{"compound": "C", "space_group": "Fd-3m", "system": "Ga on C's site, charge 0, spin 1/2, about C3v symmetry, nucleus: C with 4 C at 1.53 to 1.54 Å, 3.72 Å from the atom with the most spin, mean of 3 alike", "method": "r²SCAN on HSE06 geometries", "remark": "in a test radical the isotropic part was over 25% off the all-electron value", "carbon-13 contact hyperfine coupling [MHz]": 3.61, "b(¹³C) (where A∥ = a + 2b) [MHz]": 1.54}
{"compound": "4H-SiC", "space_group": "P6_3mc", "system": "Ti_Si–Be_Si center, 4H polytype, charge 0, spin 1, on the hexagonal site of Si and the quasi-cubic site of Si, about Cs symmetry, nucleus: C with 4 Si at 1.89 to 1.90 Å, 3.01 Å from the atom with the most spin, mean of 2 alike", "method": "DD-PBE0 on HSE06 geometries", "carbon-13 contact hyperfine coupling [MHz]": 3.87, "b(¹³C) (where A∥ = a + 2b) [MHz]": 3.92, "∫(ρ↑ − ρ↓) dV over the atom's Voronoi cell [electrons]": 0.070}